Crystal	Space group	System	Functional	Remark	Average electron effective mass [mₑ]
BiAs₅Se₂Te₇	-	free-standing 2D crystal, at the lattice parameters of BiSb₅Se₂Te₇	DFT-r2SCAN	-	0.15
monoclinic Cd₄ZnHgTe₆	Pm, #6	+1.5% strain applied along the [010] axis	DFT-PBEsol	-	0.04
W₂Se₃S	-	free-standing 2D crystal, +2.4% in-plane biaxial strain	DFT-PBEsol	-	0.30
triclinic ReSSe	P1̄, #2	(001) biaxial strain, ε = +2%	DFT (LDA)	doubtful	0.68